According to LAK ΔSCF on r2SCAN geometries, an O atom (neighbours Ga at 1.91 Å (which has 4 O), Zn at 2.04 Å (4 O), In at 2.19 Å (5 O), In at 2.40 Å (4 O); 2.81 Å from the defect) at interstitial H (charge -1; as H on metal; nearest metals In at 1.8 Å, Ga at 2.7 Å, Zn at 2.8 Å, Ga at 3.1 Å and In at 3.3 Å) in amorphous InGaZnO4 of low density (4.75 g/cm³) (remark: not checked against measurements; a learned potential made the glass; usually not the lowest form at this charge; without the cell's charged background, about 0.2 eV higher per unit of positive charge) has a core-electron binding energy shift ΔCEBE of O 1s from the O mean in the defect-free film of 0.15 eV. At the RPBE//r2SCAN+rVV10 level, the etch step (*Si)2SiH2 + H(g) → (*Si)SiH3 + *Si• (H• breaking the Si-Si back bond; once the site has reacted with 1 H2) on Si(111), with one H on each top Si atom (1.15 nm² cell) (remark: not checked against measurements) shows a ΔE_rxn (separated reactants → product) of -1.16 eV. At the a mean-field microkinetic model on r2SCAN+rVV10//rev-vdW-DF2 (worse than guessing on published processes) level, the RhH(PF3)4/Al(N(CH3)2)3/H2 thermal ALD process for RhAl on Al/Rh-terminated RhAl(110) (doses: 10 Pa for 2 s then 100 Pa for 10 s then 100 Pa for 10 s, with 5 s purges) (remark: this model missed its lab check; growth from the precursor alone may be false; saturation is unsure, as dense layers rebuild the surface; no growth of RhAl, with solid C favoured; that may be false, as this functional puts deposition too far uphill; not yet steady) shows a net Al atom uptake per ALD cycle at 100 °C of 0.10 atoms/nm² and a net Rh atom uptake per ALD cycle at 100 °C of 0.10 atoms/nm². According to r2SCAN+rVV10//rev-vdW-DF2, N(CH3)3 transfer from adsorbed Al(N(CH3)3) to the Ru(0001) surface leaving a bare Al adatom (remark: the same calculation in rev-vdW-DF2 missed its lab check) has an activation barrier relative to the adsorbed reactant of 1.29 eV. According to transition-state theory on ωB97M-V//r2SCAN+rVV10, the reaction C3H9OSi* + H* → C3H10OSi at a full inhibitor layer of (dimethylamino)trimethylsilane (bound by SiMe3(NMe2) + H* → SiC3H9* + C2H7N; 2.8 per nm²) on a-SiO2 (4.1 OH/nm²) (lateral cell area: 1.45 nm²) (remark: r2SCAN+rVV10 missed its lab check on layers' densities and losses; one patch of a glass that a learned potential made; the slab has a lower form; with estimated vibrations) has an activation energy from the local Arrhenius slope for gaseous product desorption at 250 °C of 0.61 eV and a lg(k_des/s⁻¹) for gaseous product desorption, T = 250 °C of 11.5. According to RPBE//rev-vdW-DF2, the reaction MoCp(CO)* → Mo(CO)* + (Cp)* on Mo(111) (remark: this method puts whole depositions too far uphill) has a reaction energy E_rxn, non-interacting separate adsorbates of 0.10 eV. At the r2SCAN+rVV10 level, ethanol adsorbed on a-Si3N4 with 4.3 NH2/nm² and 4.3 NH/nm² (lateral cell area: 1.16 nm²) (remark: not checked against measurements; one patch of a glass that a learned potential made; the slab has a lower form) shows a molecular ΔE_ads (negative for binding) of -0.88 eV. At the r2SCAN+rVV10 on rev-vdW-DF2 geometries level, an ordered monolayer of the thiol C18H38S (R-SH → RS* + H*, R = octadecyl, H* on a surface anion) on bare monoclinic HfO2(001) (remark: this kind of calculation missed its lab check; at one density or more, includes a rearrangement of the surface) shows a surface coverage giving the lowest energy per molecule, out of 2.53 and 3.79 of 3.79 molecules/nm². At the r2SCAN + T-matrix and Boltzmann transport level, substitutional carbon on the oxygen site in α-alumina (q = -1, spin 1/2, defects at 1×10²⁶ m⁻³, phonon-electron scattering omitted, mean over crystal directions) (remark: this method missed its lab check on dopants that give free carriers; leaves out scattering by the defect's spin or reorientation) shows a phonon thermal conductivity at room temperature with the defect's mass mismatch but unchanged force constants of 39.4 W m⁻¹ K⁻¹. According to RPBE on rescaled r2SCAN geometries, (111) cleavage with Ge replacing Cu atoms at the fracture plane in cubic Cu (copper) (space group Fm-3m) (Γ_Ge = 4.52 nm⁻² (1 per 4 primitive 2D cells), cell charge q = 0, cleaved between atomic planes spaced by 2.06 Å) (remark: not checked against measurements) has a relaxed work of separation W_sep (both surfaces combined) of 1.767 J/m^2. According to r2SCAN meta-GGA, polar orthorhombic (Pca21) HfO2 with Ga on 18.8% of the cation sites and compensating vacancies on 4.69% of the O sites (zero external stress, one Hf26Ga6O61 SQS supercell, one domain, index 1 for the long axis and 3 for the polar axis, pointing along P relative to fluorite) (remark: not checked against measurements) has an elastic constant C11 of 277 GPa, an elastic constant C22 of 345 GPa, an elastic constant C33 of 332 GPa, an elastic constant C23 of 112 GPa, an elastic constant C13 of 78 GPa and an elastic constant C12 of 117 GPa. At the r2SCAN meta-GGA level, the 13 non-hydroxyl O atoms (those within 4 Å of the defect) at interstitial H (charge +1; as a hydroxyl; nearest metals Ga at 2.5 Å, In at 2.5 Å, In at 2.6 Å, Ga at 2.7 Å and In at 2.8 Å) in a-InGaZnO (In:Ga:Zn = 4:2:3) (remark: not checked against measurements; a learned potential made the glass; without the cell's charged background, about 0.2 eV higher per unit of positive charge) shows an average initial-state O 1s BE shift vs. the same atoms in the defect-free cell of 0.11 eV.